{"compound": "luzonite-type Ga₀.₇₅Al₀.₂₅As", "system": "arsenic-on-gallium antisite (AsGa)", "method": "r2SCAN with HSE06 band edges", "remark": "further charges may be stable", "transition level above valence band (+2/+1) [eV]": 0.43, "transition level below conduction band (+2/+1) [eV]": 1.23, "transition level above valence band (+1/0) [eV]": 0.87, "transition level below conduction band (+1/0) [eV]": 0.79}
{"compound": "InAl3As4", "space_group": "P-43m", "system": "interstitial As", "method": "HSE06", "remark": "further charges may be stable", "transition level above valence band (+1/-1) [eV]": 1.31, "transition level below conduction band (+1/-1) [eV]": 0.87}
{"compound": "Cu₅Sn₂Te₇", "space_group": "C2", "system": "(100)-oriented surface, terminated by Te over Te", "method": "r2SCAN+rVV10", "work function [eV]": 5.15}
{"compound": "BaSn₂", "space_group": "P-3m1", "system": "(01-11)-oriented surface, terminated by Sn over Ba", "method": "r2SCAN", "work function [eV]": 3.68}
{"compound": "m-HfO₂", "system": "scandium–magnesium defect pair (ScHf–MgHf)", "method": "HSE06", "remark": "the host may rearrange around Mg_Hf–Sc_Hf(+2); another spin is within 0.1 eV", "net spin moment (charge +2) [μB]": 1}
{"compound": "BaTi5O11", "space_group": "P21/c", "system": "neutral Ti vacancy, site 4e at 0.24 0.18 0.69, Ti-rich", "method": "r2SCAN", "formation energy [eV]": 12.71}
{"compound": "Ca₃(BH₄)₃(BO₃)", "space_group": "Cmc2₁", "system": "interstitial calcium (Caᵢ) diffusion, ion charge: 2, path: the easiest", "method": "HSE06 on a learned potential's paths", "migration barrier [eV]": 1.92}
{"compound": "YAG (Y₃Al₅O₁₂)", "system": "ruthenium substituting for yttrium (RuY)", "method": "DD-RSH-CAM", "transition level above valence band (0/-1) [eV]": 4.59, "transition level below conduction band (0/-1) [eV]": 3.56, "transition level above valence band (-1/-2) [eV]": 6.67, "transition level below conduction band (-1/-2) [eV]": 1.48, "transition level above valence band (-2/-3) [eV]": 7.50, "transition level below conduction band (-2/-3) [eV]": 0.65}